At the r2SCAN level, Sb on the P site (SbP) in GaAl5PAs5 in Pmm2, orthorhombic (1 in 4) shows a unit cell dimension a of 4.010 Å, a b lattice parameter of 4.012 Å, a unit-cell edge length c of 16.99 Å, an average bond length at the dopant site (4 nearest neighbors) of 2.601 Å and a relative change in volume per atom of 1.499 %.
According to r²SCAN+D3(BJ), HfZrSn2Se8 in P3m1, trigonal has a unit cell dimension a of 3.796 Å and a unit-cell edge length c of 24.86 Å.
At the HSE06 level, S on the F site (SF) in Cs3GaF6 in R-3, rhombohedral (1 in 24) shows a unit cell dimension a of 7.063 Å, a unit-cell edge length c of 16.24 Å, an avg. dopant–NN distance of 2.412 Å and a relative change in volume per atom of 4.395 %.
According to r2SCAN, Pd on the Sn site (PdSn) in stannite-type Cu2ZnSnS4 (1 in 4) has a unit cell dimension a of 5.414 Å, a unit-cell edge length c of 10.64 Å, an average bond length at the dopant site (4 nearest neighbors) of 2.345 Å and a relative change in volume per atom of -1.672 %.
At the r2SCAN level, HfNbCr4 in F-43m shows a unit cell dimension a of 6.982 Å.
At the r2SCAN level, Ga substituting for Sb in Au3Sb2 in Ibam (1 in 12) shows a unit cell dimension a of 6.511 Å, a b lattice parameter of 11.37 Å, a unit-cell edge length c of 6.020 Å, an average bond length at the dopant site (7 nearest neighbors) of 2.730 Å and a relative change in volume per atom of -1.088 %.
According to r2SCAN, Ta3Co6AsP5 in P31m, trigonal (middle pair) has a unit cell dimension a of 6.267 Å, a unit-cell edge length c of 11.68 Å and a minimum distance between the two arsenic atoms of 5.839 Å.
At the r2SCAN level, AgIn3Sb2Te2 in P-4m2, tetragonal shows a unit cell dimension a of 4.608 Å and a unit-cell edge length c of 13.06 Å.
According to r2SCAN, V7Mo in R-3m, rhombohedral has a unit cell dimension a of 8.406 Å and a unit-cell edge length c of 10.62 Å.
According to HSE06, Pb2FeTaO6 in I4/m (remark: not the ground state) has a unit cell dimension a of 5.629 Å, a unit-cell edge length c of 8.035 Å, a theoretical density of 9.747 g cm⁻³, an average nearest-neighbor distance of 2.124 Å and a shortest interatomic distance of 1.985 Å.
At the r2SCAN level, P on the S site (PS) (next to 4 Cd) in BeCd4S5 in I-4, tetragonal (1 in 15) shows a unit cell dimension a of 8.936 Å, a unit-cell edge length c of 5.699 Å, an average bond length at the dopant site (4 nearest neighbors) of 2.504 Å and a relative change in volume per atom of 0.222 %.
According to r2SCAN, Al on the Ge site (AlGe) in CaLaPd4Ge2 in P-6m2, hexagonal (1 in 8) has a unit cell dimension a of 4.368 Å, a unit-cell edge length c of 9.752 Å, an average bond length at the dopant site (6 nearest neighbors) of 2.583 Å and a relative change in volume per atom of 0.125 %.
At the r2SCAN level, Al substituting for In in Mg6RhIn2 in P31m (1 in 12) shows a unit cell dimension a of 8.107 Å, a unit-cell edge length c of 3.252 Å, an average bond length at the dopant site (11 nearest neighbors) of 3.051 Å and a relative change in volume per atom of -0.629 %.
At the r²SCAN+D3(BJ) level, Mn on the Te site (MnTe) in InSiTe3 in P-31m, trigonal (1 in 18) shows a unit cell dimension a of 7.026 Å, a unit-cell edge length c of 7.219 Å, an avg. dopant–NN distance of 2.747 Å and a relative change in volume per atom of -0.853 %.
At the r2SCAN level, Si substituting for In (site 3 of 4) in In3AsSb2 in P-4m2 (1 in 12) shows a unit cell dimension a of 4.538 Å, a unit-cell edge length c of 18.87 Å, an average bond length at the dopant site (4 nearest neighbors) of 2.533 Å and a relative change in volume per atom of -1.693 %.
At the r2SCAN level, BaRuO4 in I4_1/a, tetragonal (remark: not the ground state) shows a unit cell dimension a of 5.575 Å, a unit-cell edge length c of 12.88 Å, a theoretical density of 5.019 g cm⁻³, an average nearest-neighbor distance of 1.938 Å and an average distance from Ba to its 8 nearest neighbors of 2.758 Å.
According to r2SCAN, KMnCO3F in P-6c2, hexagonal (remark: not the ground state) has a unit cell dimension a of 5.117 Å and a unit-cell edge length c of 8.436 Å.
According to r2SCAN, Pd substituting for Pt (next to 12 Pt) in Pt7Sn in Fm-3m (1 in 28) has a unit cell dimension a of 7.964 Å, an average bond length at the dopant site (12 nearest neighbors) of 2.814 Å and a relative change in volume per atom of -0.086 %.
At the HSE06 level, In on the Tl site (InTl) in MgTl2ZnF6 in P4/mmm, tetragonal (12.5% In) shows a unit cell dimension a of 5.847 Å, a unit-cell edge length c of 4.133 Å, an average bond length at the dopant site (12 nearest neighbors) of 2.919 Å and a relative change in volume per atom of -0.068 %.
According to r2SCAN, AgRh5Se8 in F-43m, cubic has a unit cell dimension a of 10.44 Å.
According to r2SCAN, Sc4AgCu in P4/mmm, tetragonal has a unit cell dimension a of 3.334 Å and a unit-cell edge length c of 11.12 Å.
According to r2SCAN, Sb on the Sn site (SbSn) (next to 4 Si) in SnGe2Si4 in Cm, monoclinic (1 in 6) has a unit cell dimension a of 6.945 Å, a b lattice parameter of 4.004 Å, a unit-cell edge length c of 23.05 Å, an average bond length at the dopant site (4 nearest neighbors) of 2.577 Å and a relative change in volume per atom of -0.068 %.
According to r2SCAN, IrInO4 in P2/c, monoclinic has a unit cell dimension a of 4.607 Å, a b lattice parameter of 5.753 Å and a unit-cell edge length c of 5.322 Å.
At the PBEsol level, Ga8P3As3Sb2 in Amm2 shows a unit cell dimension a of 4.026 Å, a b lattice parameter of 8.056 Å and a unit-cell edge length c of 22.67 Å.